First-principles data

| compound | space group | experiment | functional | formation energy [eV/atom] |
|---|---|---|---|---|
| Tl2Ag2SiS4 | Ibam, No. 72 | - | r2SCAN+rVV10 | -0.5 |
| Ac3O4Br | Cm, No. 8 | - | r²SCAN | -3.4 |
| Ti3B4N | R-3m, No. 166 | - | r²SCAN | -1.3 |
| antimony sulfobromide | Pnma, No. 62 | - | r2SCAN+D4 | -0.5 |
| LaPd7B2 | P-6m2, No. 187 | - | GGA-PBEsol | -0.3 |
| YInGe2O7 | C2, No. 5 | - | HSE | -2.2 |
| LiPdZnIn | F-43m, No. 216 | - | r²SCAN | -0.5 |
| LiIr2Ge | Fm-3m, No. 225 | - | r²SCAN | -0.4 |
| MgGa2 | P-62m, No. 189 | MgGa2 (phase not stated): formation enthalpy = -34.2 kJ/mol (referred to solid Mg and solid Ga) | r²SCAN | -0.1 |
| ThPSe | P4/nmm, No. 129 | - | r2SCAN+rVV10 | -1.7 |
| Ba5In5Bi | P-6m2, No. 187 | - | GGA-PBE | -0.6 |
| AgSnF3 | R3c, No. 161 | - | r2SCAN+rVV10 | -2.0 |
| BaOsO3 | Pm-3m | - | r²SCAN | -1.9 |
| Y2CI2 | P-3m1, No. 164 | - | r2SCAN+rVV10 | -1.2 |
| 3R-Nb2CS2 | - | - | r2SCAN+rVV10 | -1.1 |
| RbLiCrO4 | P31c | - | r²SCAN | -2.2 |